Simulation summary

Task: estimate the Boltzmann equation in PET-MAD, on a structure that the potential relaxed and DFT didn't result for KYTe<sub>2</sub> in R3m (temperature: 300).
Answer: average lattice thermal conductivity at room temperature from the Boltzmann transport equation with a machine-learned potential 2.83 W m⁻¹ K⁻¹, largest eigenvalue of the κ<sub>l</sub> tensor at room temperature (MLIP + BTE) 3.45 W m⁻¹ K⁻¹, phonon thermal conductivity κ<sub>ph</sub> in the direction where it is lowest, from the Boltzmann equation with an ML potential at room temperature 1.59 W m⁻¹ K⁻¹, anisotropy factor κ<sub>lat</sub>(max)/κ<sub>lat</sub>(min) at room temperature from the BTE with MLIP force constants 2.17, orientation-averaged phonon thermal conductivity at room temperature excluding phonon-isotope scattering (BTE with MLIP force constants) 2.88 W m⁻¹ K⁻¹ and phonon ⟨Γ/ω⟩ at room temperature (MLIP, BTE) 1.42 %

Task: estimate the Boltzmann equation in PET-OMat, on a structure that the potential relaxed and DFT didn't result for Ag<sub>2</sub>NiTeO<sub>5</sub> in P-1 (temperature: 300).
Answer: average lattice thermal conductivity at room temperature from the Boltzmann transport equation with a machine-learned potential 8.19 W m⁻¹ K⁻¹, largest eigenvalue of the κ<sub>l</sub> tensor at room temperature (MLIP + BTE) 12.69 W m⁻¹ K⁻¹, phonon thermal conductivity κ<sub>ph</sub> in the direction where it is lowest, from the Boltzmann equation with an ML potential at room temperature 5.51 W m⁻¹ K⁻¹, anisotropy factor κ<sub>lat</sub>(max)/κ<sub>lat</sub>(min) at room temperature from the BTE with MLIP force constants 2.31, orientation-averaged phonon thermal conductivity at room temperature excluding phonon-isotope scattering (BTE with MLIP force constants) 8.31 W m⁻¹ K⁻¹ and phonon ⟨Γ/ω⟩ at room temperature (MLIP, BTE) 1.90 %

Q: What does Boltzmann equation in PET-MAD, on a structure that the potential relaxed and DFT didn't give for CaPtO<sub>3</sub> in Cmcm (temperature: 300)?
A: The average lattice thermal conductivity at room temperature from the Boltzmann transport equation with a machine-learned potential is 27.98 W m⁻¹ K⁻¹, the orientation-averaged phonon thermal conductivity at room temperature excluding phonon-isotope scattering (BTE with MLIP force constants) is 28.42 W m⁻¹ K⁻¹, the phonon ⟨Γ/ω⟩ at room temperature (MLIP, BTE) is 0.71 %, the fractional contribution of the wave-like channel to κ<sub>ph</sub> at room temperature from the BTE using a machine-learning potential (MLP) is 0.64 %, the four-phonon scattering fraction for heat-carrying phonons at room temperature (BTE, MLIP) is 5.1 % and the phonon MFP at 50% of cumulative κ<sub>L</sub> at room temperature from the Boltzmann transport equation with an MLIP is 49.5 nm.

Task: estimate the Boltzmann equation in PET-MAD, on a structure that the potential relaxed and DFT didn't result for MgZnTe2 in P-4m2 (temperature: 300).
Answer: average lattice thermal conductivity at room temperature from the Boltzmann transport equation with a machine-learned potential 14.70 W m⁻¹ K⁻¹, largest eigenvalue of the κ<sub>l</sub> tensor at room temperature (MLIP + BTE) 15.48 W m⁻¹ K⁻¹, phonon thermal conductivity κ<sub>ph</sub> in the direction where it is lowest, from the Boltzmann equation with an ML potential at room temperature 13.14 W m⁻¹ K⁻¹, anisotropy factor κ<sub>lat</sub>(max)/κ<sub>lat</sub>(min) at room temperature from the BTE with MLIP force constants 1.18, orientation-averaged phonon thermal conductivity at room temperature excluding phonon-isotope scattering (BTE with MLIP force constants) 15.36 W m⁻¹ K⁻¹ and phonon ⟨Γ/ω⟩ at room temperature (MLIP, BTE) 0.82 %

Q: What does Boltzmann equation in PET-OMat, on a structure that the potential relaxed and DFT didn't give for CaNi<sub>4</sub>O<sub>8</sub> in R-3m (temperature: 300)?
A: The average lattice thermal conductivity at room temperature from the Boltzmann transport equation with a machine-learned potential is 9.50 W m⁻¹ K⁻¹, the largest eigenvalue of the κ<sub>l</sub> tensor at room temperature (MLIP + BTE) is 11.88 W m⁻¹ K⁻¹, the phonon thermal conductivity κ<sub>ph</sub> in the direction where it is lowest, from the Boltzmann equation with an ML potential at room temperature is 4.72 W m⁻¹ K⁻¹, the anisotropy factor κ<sub>lat</sub>(max)/κ<sub>lat</sub>(min) at room temperature from the BTE with MLIP force constants is 2.52, the orientation-averaged phonon thermal conductivity at room temperature excluding phonon-isotope scattering (BTE with MLIP force constants) is 9.69 W m⁻¹ K⁻¹ and the phonon ⟨Γ/ω⟩ at room temperature (MLIP, BTE) is 1.24 %.

Task: estimate the Boltzmann equation in PET-MAD, on a structure that the potential relaxed and DFT didn't result for Ba<sub>11</sub>InSb<sub>3</sub>As<sub>6</sub> in Iba2 (temperature: 300).
Answer: average lattice thermal conductivity at room temperature from the Boltzmann transport equation with a machine-learned potential 0.29 W m⁻¹ K⁻¹, largest eigenvalue of the κ<sub>l</sub> tensor at room temperature (MLIP + BTE) 0.31 W m⁻¹ K⁻¹, phonon thermal conductivity κ<sub>ph</sub> in the direction where it is lowest, from the Boltzmann equation with an ML potential at room temperature 0.27 W m⁻¹ K⁻¹, anisotropy factor κ<sub>lat</sub>(max)/κ<sub>lat</sub>(min) at room temperature from the BTE with MLIP force constants 1.13, orientation-averaged phonon thermal conductivity at room temperature excluding phonon-isotope scattering (BTE with MLIP force constants) 0.29 W m⁻¹ K⁻¹ and phonon ⟨Γ/ω⟩ at room temperature (MLIP, BTE) 6.88 %

Task: estimate the Boltzmann equation in PET-MAD, on a structure that the potential relaxed and DFT didn't result for Cs<sub>2</sub>NaSb in R3m (temperature: 300).
Answer: average lattice thermal conductivity at room temperature from the Boltzmann transport equation with a machine-learned potential 0.76 W m⁻¹ K⁻¹, largest eigenvalue of the κ<sub>l</sub> tensor at room temperature (MLIP + BTE) 0.85 W m⁻¹ K⁻¹, phonon thermal conductivity κ<sub>ph</sub> in the direction where it is lowest, from the Boltzmann equation with an ML potential at room temperature 0.57 W m⁻¹ K⁻¹, anisotropy factor κ<sub>lat</sub>(max)/κ<sub>lat</sub>(min) at room temperature from the BTE with MLIP force constants 1.50, orientation-averaged phonon thermal conductivity at room temperature excluding phonon-isotope scattering (BTE with MLIP force constants) 0.76 W m⁻¹ K⁻¹ and phonon ⟨Γ/ω⟩ at room temperature (MLIP, BTE) 3.35 %

Task: estimate the Boltzmann equation in PET-MAD, on a structure that the potential relaxed and DFT didn't result for Ca<sub>2</sub>Mg<sub>2</sub>AlON<sub>3</sub> in P3m1 (temperature: 300, grain: 20).
Answer: average lattice thermal conductivity at room temperature from the Boltzmann transport equation with a machine-learned potential 9.28 W m⁻¹ K⁻¹, largest eigenvalue of the κ<sub>l</sub> tensor at room temperature (MLIP + BTE) 9.69 W m⁻¹ K⁻¹, phonon thermal conductivity κ<sub>ph</sub> in the direction where it is lowest, from the Boltzmann equation with an ML potential at room temperature 8.45 W m⁻¹ K⁻¹, anisotropy factor κ<sub>lat</sub>(max)/κ<sub>lat</sub>(min) at room temperature from the BTE with MLIP force constants 1.15, orientation-averaged phonon thermal conductivity at room temperature excluding phonon-isotope scattering (BTE with MLIP force constants) 9.44 W m⁻¹ K⁻¹ and phonon ⟨Γ/ω⟩ at room temperature (MLIP, BTE) 1.92 %

Task: estimate the Boltzmann equation in PET-MAD, on a structure that the potential relaxed and DFT didn't result for yttrium oxide fluoride in P2<sub>1</sub>/m (temperature: 300).
Answer: average lattice thermal conductivity at room temperature from the Boltzmann transport equation with a machine-learned potential 10.82 W m⁻¹ K⁻¹, largest eigenvalue of the κ<sub>l</sub> tensor at room temperature (MLIP + BTE) 13.41 W m⁻¹ K⁻¹, phonon thermal conductivity κ<sub>ph</sub> in the direction where it is lowest, from the Boltzmann equation with an ML potential at room temperature 7.70 W m⁻¹ K⁻¹, anisotropy factor κ<sub>lat</sub>(max)/κ<sub>lat</sub>(min) at room temperature from the BTE with MLIP force constants 1.74, orientation-averaged phonon thermal conductivity at room temperature excluding phonon-isotope scattering (BTE with MLIP force constants) 10.82 W m⁻¹ K⁻¹ and phonon ⟨Γ/ω⟩ at room temperature (MLIP, BTE) 2.10 %

Task: estimate the Boltzmann equation in PET-MAD, on a structure that the potential relaxed and DFT didn't result for half-Heusler TiPtGe in F-43m (temperature: 300).
Answer: average lattice thermal conductivity at room temperature from the Boltzmann transport equation with a machine-learned potential 25.35 W m⁻¹ K⁻¹, largest eigenvalue of the κ<sub>l</sub> tensor at room temperature (MLIP + BTE) 25.35 W m⁻¹ K⁻¹, phonon thermal conductivity κ<sub>ph</sub> in the direction where it is lowest, from the Boltzmann equation with an ML potential at room temperature 25.35 W m⁻¹ K⁻¹, anisotropy factor κ<sub>lat</sub>(max)/κ<sub>lat</sub>(min) at room temperature from the BTE with MLIP force constants 1.00, orientation-averaged phonon thermal conductivity at room temperature excluding phonon-isotope scattering (BTE with MLIP force constants) 26.11 W m⁻¹ K⁻¹ and phonon ⟨Γ/ω⟩ at room temperature (MLIP, BTE) 0.45 %

Q: What does Boltzmann equation in PET-MAD, on a structure that the potential relaxed and DFT didn't give for ZnBe<sub>2</sub>Te<sub>3</sub> in P3m1 (temperature: 300)?
A: The average lattice thermal conductivity at room temperature from the Boltzmann transport equation with a machine-learned potential is 22.14 W m⁻¹ K⁻¹, the largest eigenvalue of the κ<sub>l</sub> tensor at room temperature (MLIP + BTE) is 25.04 W m⁻¹ K⁻¹, the phonon thermal conductivity κ<sub>ph</sub> in the direction where it is lowest, from the Boltzmann equation with an ML potential at room temperature is 16.35 W m⁻¹ K⁻¹, the anisotropy factor κ<sub>lat</sub>(max)/κ<sub>lat</sub>(min) at room temperature from the BTE with MLIP force constants is 1.53, the orientation-averaged phonon thermal conductivity at room temperature excluding phonon-isotope scattering (BTE with MLIP force constants) is 24.67 W m⁻¹ K⁻¹ and the phonon ⟨Γ/ω⟩ at room temperature (MLIP, BTE) is 0.61 %.

Task: estimate the Boltzmann equation in PET-MAD, on a structure that the potential relaxed and DFT didn't result for Y2MgBe2Si2O10 in P21/c (temperature: 300).
Answer: average lattice thermal conductivity at room temperature from the Boltzmann transport equation with a machine-learned potential 6.55 W m⁻¹ K⁻¹, largest eigenvalue of the κ<sub>l</sub> tensor at room temperature (MLIP + BTE) 7.90 W m⁻¹ K⁻¹, phonon thermal conductivity κ<sub>ph</sub> in the direction where it is lowest, from the Boltzmann equation with an ML potential at room temperature 5.21 W m⁻¹ K⁻¹, anisotropy factor κ<sub>lat</sub>(max)/κ<sub>lat</sub>(min) at room temperature from the BTE with MLIP force constants 1.52, orientation-averaged phonon thermal conductivity at room temperature excluding phonon-isotope scattering (BTE with MLIP force constants) 6.57 W m⁻¹ K⁻¹ and phonon ⟨Γ/ω⟩ at room temperature (MLIP, BTE) 1.28 %

Task: estimate the Boltzmann equation in PET-MAD, on a structure that the potential relaxed and DFT didn't result for MgNb<sub>6</sub>O<sub>16</sub> in P1 (temperature: 300).
Answer: average lattice thermal conductivity at room temperature from the Boltzmann transport equation with a machine-learned potential 3.83 W m⁻¹ K⁻¹, largest eigenvalue of the κ<sub>l</sub> tensor at room temperature (MLIP + BTE) 4.47 W m⁻¹ K⁻¹, phonon thermal conductivity κ<sub>ph</sub> in the direction where it is lowest, from the Boltzmann equation with an ML potential at room temperature 3.26 W m⁻¹ K⁻¹, anisotropy factor κ<sub>lat</sub>(max)/κ<sub>lat</sub>(min) at room temperature from the BTE with MLIP force constants 1.37, orientation-averaged phonon thermal conductivity at room temperature excluding phonon-isotope scattering (BTE with MLIP force constants) 3.83 W m⁻¹ K⁻¹ and phonon ⟨Γ/ω⟩ at room temperature (MLIP, BTE) 2.59 %

Q: What does Boltzmann equation in PET-MAD, on a structure that the potential relaxed and DFT didn't give for Ba<sub>3</sub>CaAlVO<sub>8</sub> in Pc (temperature: 300)?
A: The average lattice thermal conductivity at room temperature from the Boltzmann transport equation with a machine-learned potential is 1.04 W m⁻¹ K⁻¹, the largest eigenvalue of the κ<sub>l</sub> tensor at room temperature (MLIP + BTE) is 1.19 W m⁻¹ K⁻¹, the phonon thermal conductivity κ<sub>ph</sub> in the direction where it is lowest, from the Boltzmann equation with an ML potential at room temperature is 0.93 W m⁻¹ K⁻¹, the anisotropy factor κ<sub>lat</sub>(max)/κ<sub>lat</sub>(min) at room temperature from the BTE with MLIP force constants is 1.28, the orientation-averaged phonon thermal conductivity at room temperature excluding phonon-isotope scattering (BTE with MLIP force constants) is 1.05 W m⁻¹ K⁻¹ and the phonon ⟨Γ/ω⟩ at room temperature (MLIP, BTE) is 4.48 %.

Q: What does Boltzmann equation in PET-OMat, on a structure that the potential relaxed and DFT didn't give for Mg<sub>4</sub>VO<sub>5</sub> in I4/mmm (temperature: 300)?
A: The average lattice thermal conductivity at room temperature from the Boltzmann transport equation with a machine-learned potential is 22.05 W m⁻¹ K⁻¹, the largest eigenvalue of the κ<sub>l</sub> tensor at room temperature (MLIP + BTE) is 24.73 W m⁻¹ K⁻¹, the phonon thermal conductivity κ<sub>ph</sub> in the direction where it is lowest, from the Boltzmann equation with an ML potential at room temperature is 16.69 W m⁻¹ K⁻¹, the anisotropy factor κ<sub>lat</sub>(max)/κ<sub>lat</sub>(min) at room temperature from the BTE with MLIP force constants is 1.48, the orientation-averaged phonon thermal conductivity at room temperature excluding phonon-isotope scattering (BTE with MLIP force constants) is 23.08 W m⁻¹ K⁻¹ and the phonon ⟨Γ/ω⟩ at room temperature (MLIP, BTE) is 1.10 %.

Task: estimate the Boltzmann equation in PET-MAD, on a structure that the potential relaxed and DFT didn't result for AlBO3 in P6322 (temperature: 300, grain: 20).
Answer: average lattice thermal conductivity at room temperature from the Boltzmann transport equation with a machine-learned potential 26.47 W m⁻¹ K⁻¹, largest eigenvalue of the κ<sub>l</sub> tensor at room temperature (MLIP + BTE) 27.31 W m⁻¹ K⁻¹, phonon thermal conductivity κ<sub>ph</sub> in the direction where it is lowest, from the Boltzmann equation with an ML potential at room temperature 26.06 W m⁻¹ K⁻¹, anisotropy factor κ<sub>lat</sub>(max)/κ<sub>lat</sub>(min) at room temperature from the BTE with MLIP force constants 1.05, orientation-averaged phonon thermal conductivity at room temperature excluding phonon-isotope scattering (BTE with MLIP force constants) 26.76 W m⁻¹ K⁻¹ and phonon ⟨Γ/ω⟩ at room temperature (MLIP, BTE) 0.78 %

Q: What does Boltzmann equation in PET-MAD, on a structure that the potential relaxed and DFT didn't give for Cu<sub>3</sub>Au<sub>3</sub>Nb<sub>2</sub>Te<sub>8</sub> in R3m (temperature: 300)?
A: The average lattice thermal conductivity at room temperature from the Boltzmann transport equation with a machine-learned potential is 1.98 W m⁻¹ K⁻¹, the orientation-averaged phonon thermal conductivity at room temperature excluding phonon-isotope scattering (BTE with MLIP force constants) is 1.98 W m⁻¹ K⁻¹, the phonon ⟨Γ/ω⟩ at room temperature (MLIP, BTE) is 2.36 %, the fractional contribution of the wave-like channel to κ<sub>ph</sub> at room temperature from the BTE using a machine-learning potential (MLP) is 3.15 %, the four-phonon scattering fraction for heat-carrying phonons at room temperature (BTE, MLIP) is 13.8 % and the phonon MFP at 50% of cumulative κ<sub>L</sub> at room temperature from the Boltzmann transport equation with an MLIP is 131.5 nm.

Task: estimate the Boltzmann equation in PET-MAD, on a structure that the potential relaxed and DFT didn't result for Be2TiO4 in Cmmm (temperature: 300, grain: 20).
Answer: average lattice thermal conductivity at room temperature from the Boltzmann transport equation with a machine-learned potential 19.12 W m⁻¹ K⁻¹, largest eigenvalue of the κ<sub>l</sub> tensor at room temperature (MLIP + BTE) 32.49 W m⁻¹ K⁻¹, phonon thermal conductivity κ<sub>ph</sub> in the direction where it is lowest, from the Boltzmann equation with an ML potential at room temperature 10.75 W m⁻¹ K⁻¹, anisotropy factor κ<sub>lat</sub>(max)/κ<sub>lat</sub>(min) at room temperature from the BTE with MLIP force constants 3.02, orientation-averaged phonon thermal conductivity at room temperature excluding phonon-isotope scattering (BTE with MLIP force constants) 19.25 W m⁻¹ K⁻¹ and phonon ⟨Γ/ω⟩ at room temperature (MLIP, BTE) 3.16 %

Task: estimate the Boltzmann equation in PET-MAD, on a structure that the potential relaxed and DFT didn't result for BeGe<sub>3</sub>O<sub>7</sub> in Cmcm (temperature: 300).
Answer: average lattice thermal conductivity at room temperature from the Boltzmann transport equation with a machine-learned potential 26.92 W m⁻¹ K⁻¹, largest eigenvalue of the κ<sub>l</sub> tensor at room temperature (MLIP + BTE) 42.26 W m⁻¹ K⁻¹, phonon thermal conductivity κ<sub>ph</sub> in the direction where it is lowest, from the Boltzmann equation with an ML potential at room temperature 14.88 W m⁻¹ K⁻¹, anisotropy factor κ<sub>lat</sub>(max)/κ<sub>lat</sub>(min) at room temperature from the BTE with MLIP force constants 2.84, orientation-averaged phonon thermal conductivity at room temperature excluding phonon-isotope scattering (BTE with MLIP force constants) 28.20 W m⁻¹ K⁻¹ and phonon ⟨Γ/ω⟩ at room temperature (MLIP, BTE) 1.03 %

Q: What does Boltzmann equation in PET-MAD, on a structure that the potential relaxed and DFT didn't give for CaHf4TiCo4PtSb6 in P3m1 (temperature: 300)?
A: The average lattice thermal conductivity at room temperature from the Boltzmann transport equation with a machine-learned potential is 5.22 W m⁻¹ K⁻¹, the largest eigenvalue of the κ<sub>l</sub> tensor at room temperature (MLIP + BTE) is 6.63 W m⁻¹ K⁻¹, the phonon thermal conductivity κ<sub>ph</sub> in the direction where it is lowest, from the Boltzmann equation with an ML potential at room temperature is 2.40 W m⁻¹ K⁻¹, the anisotropy factor κ<sub>lat</sub>(max)/κ<sub>lat</sub>(min) at room temperature from the BTE with MLIP force constants is 2.77, the orientation-averaged phonon thermal conductivity at room temperature excluding phonon-isotope scattering (BTE with MLIP force constants) is 5.25 W m⁻¹ K⁻¹ and the phonon ⟨Γ/ω⟩ at room temperature (MLIP, BTE) is 0.67 %.

Task: estimate the Boltzmann equation in PET-MAD, on a structure that the potential relaxed and DFT didn't result for VRuP in F-43m (temperature: 300).
Answer: average lattice thermal conductivity at room temperature from the Boltzmann transport equation with a machine-learned potential 48.94 W m⁻¹ K⁻¹, largest eigenvalue of the κ<sub>l</sub> tensor at room temperature (MLIP + BTE) 48.94 W m⁻¹ K⁻¹, phonon thermal conductivity κ<sub>ph</sub> in the direction where it is lowest, from the Boltzmann equation with an ML potential at room temperature 48.94 W m⁻¹ K⁻¹, anisotropy factor κ<sub>lat</sub>(max)/κ<sub>lat</sub>(min) at room temperature from the BTE with MLIP force constants 1.00, orientation-averaged phonon thermal conductivity at room temperature excluding phonon-isotope scattering (BTE with MLIP force constants) 53.16 W m⁻¹ K⁻¹ and phonon ⟨Γ/ω⟩ at room temperature (MLIP, BTE) 0.20 %

Task: estimate the Boltzmann equation in PET-MAD, on a structure that the potential relaxed and DFT didn't result for trimagnesium diantimonide in Cmmm (temperature: 300).
Answer: average lattice thermal conductivity at room temperature from the Boltzmann transport equation with a machine-learned potential 3.88 W m⁻¹ K⁻¹, largest eigenvalue of the κ<sub>l</sub> tensor at room temperature (MLIP + BTE) 5.54 W m⁻¹ K⁻¹, phonon thermal conductivity κ<sub>ph</sub> in the direction where it is lowest, from the Boltzmann equation with an ML potential at room temperature 3.02 W m⁻¹ K⁻¹, anisotropy factor κ<sub>lat</sub>(max)/κ<sub>lat</sub>(min) at room temperature from the BTE with MLIP force constants 1.83, orientation-averaged phonon thermal conductivity at room temperature excluding phonon-isotope scattering (BTE with MLIP force constants) 3.91 W m⁻¹ K⁻¹ and phonon ⟨Γ/ω⟩ at room temperature (MLIP, BTE) 2.01 %
Experiment gives Mg3Sb2 (P-3m1) a thermal conductivity of 1.4 W/(m K) (300 K, lattice part, undoped p-type, approximate).

Q: What does Boltzmann equation in PET-MAD, on a structure that the potential relaxed and DFT didn't give for ZnTeO<sub>4</sub> in Cmmm (temperature: 300)?
A: The average lattice thermal conductivity at room temperature from the Boltzmann transport equation with a machine-learned potential is 14.14 W m⁻¹ K⁻¹, the largest eigenvalue of the κ<sub>l</sub> tensor at room temperature (MLIP + BTE) is 22.82 W m⁻¹ K⁻¹, the phonon thermal conductivity κ<sub>ph</sub> in the direction where it is lowest, from the Boltzmann equation with an ML potential at room temperature is 4.88 W m⁻¹ K⁻¹, the anisotropy factor κ<sub>lat</sub>(max)/κ<sub>lat</sub>(min) at room temperature from the BTE with MLIP force constants is 4.67, the orientation-averaged phonon thermal conductivity at room temperature excluding phonon-isotope scattering (BTE with MLIP force constants) is 14.49 W m⁻¹ K⁻¹ and the phonon ⟨Γ/ω⟩ at room temperature (MLIP, BTE) is 2.49 %.

Q: What does Boltzmann equation in PET-MAD, on a structure that the potential relaxed and DFT didn't give for Cs<sub>3</sub>GaS<sub>3</sub> in C2/m (temperature: 300)?
A: The average lattice thermal conductivity at room temperature from the Boltzmann transport equation with a machine-learned potential is 0.54 W m⁻¹ K⁻¹, the largest eigenvalue of the κ<sub>l</sub> tensor at room temperature (MLIP + BTE) is 0.65 W m⁻¹ K⁻¹, the phonon thermal conductivity κ<sub>ph</sub> in the direction where it is lowest, from the Boltzmann equation with an ML potential at room temperature is 0.42 W m⁻¹ K⁻¹, the anisotropy factor κ<sub>lat</sub>(max)/κ<sub>lat</sub>(min) at room temperature from the BTE with MLIP force constants is 1.55, the orientation-averaged phonon thermal conductivity at room temperature excluding phonon-isotope scattering (BTE with MLIP force constants) is 0.54 W m⁻¹ K⁻¹ and the phonon ⟨Γ/ω⟩ at room temperature (MLIP, BTE) is 5.55 %.